First-principles data

When a Zn atom (with a share of the trapped electrons; neighbours O at 2.06 and 2.08 Å; nearest metal Zn at 2.53 Å; 1.34 Å from the defect) at an O vacancy holding one H (charge -1; as H on metal; the missing O was bonded to 2 Ga and 2 Zn; nearest metals Zn at 1.3 Å, Zn at 1.6 Å, Ga at 2.3 Å, In at 2.8 Å and Ga at 3.2 Å) in a-InGaZnO4 obtained at a quenching rate of 3 K ps⁻¹ is calculated with r2SCAN (remark: such values missed their lab check; a learned potential made the glass; it may ionize in a larger cell; metals trap two of the electrons, and in HSE06 such forms are almost never as stable as charge +1; the sign means little, as η is near 1), the quadrupole coupling C_Q of ⁶⁷Zn is 22.9 MHz and the field-gradient asymmetry η is 0.92.

When a C atom (in C2H4O; bonded to H, O and C, and to O of the surface) of reacted MeCHO (inserted into a surface Si-O bond) on dehydrated a-SiO2 surface carrying free OH groups (1.4 per nm²) alongside strained, exposed Si atoms (coverage 0.69 per nm²) is calculated with r2SCAN ΔSCF on r2SCAN+rVV10 geometries (remark: not checked against measurements; one small patch, and a learned potential made the glass; the surface is metastable, as it has a lower form; other products may be lower), the core-level C 1s binding-energy shift (relative to C bonded to H, O and C in gaseous MeCHO) is -0.14 eV, the initial-state part of the C 1s shift (relative to C bonded to H, O and C in gaseous MeCHO) is 1.29 eV and the final-state (screening) part of the C 1s shift (relative to C bonded to H, O and C in gaseous MeCHO) is -1.43 eV.